DFT results

At the HSE06 level, chromium incorporated on the nickel sublattice (Cr_Ni) in Ba₃NiO₄ in R3̄c (1/4 substitution) shows a substitution energy of -0.5 eV. According to HSE06+D3(BJ), antimony incorporated on the tellurium sublattice (Sb_Te) (site 5 of 5) in ordered Bi₂S₀.₅Te₂.₅ in P1 (1/15 substitution) (remark: doubtful: it includes the strain energy of another functional's geometry) has a substitution energy of 1.0 eV. According to r2SCAN, antimony incorporated on the sulfur sublattice (Sb_S) in a sheet of SnS₂ (tin(IV) sulfide) (1/24 substitution) has a substitution energy of 2.5 eV. According to HSE06, Au substituting for Ir in Mg2IrAl3 in R-3m (1 in 8) has a substitution energy of 1.6 eV. According to SevenNet-l3i5 (machine-learned potential), nickel incorporated on the manganese sublattice (Ni_Mn) (3-fold site) in B₂Mn₆Si in Immm (1/24 substitution) has a substitution energy of 0.2 eV. At the MS-B86bl level, niobium incorporated on the hafnium sublattice (Nb_Hf) in Al₅Cr₂Hf in C2/m (1/4 substitution) (remark: doubtful: it includes the strain energy of another functional's geometry) shows a substitution energy of -2.3 eV. According to PBEsol, C substituting for N (next to 2 Nb and 3 Ta) in TaNbN2 in P321 (1 in 18) has a substitution energy of 1.6 eV. According to r2SCAN, iron incorporated on the cobalt sublattice (Fe_Co) in CoCuPdPt in P4mm (1/8 substitution) has a substitution energy of -0.7 eV.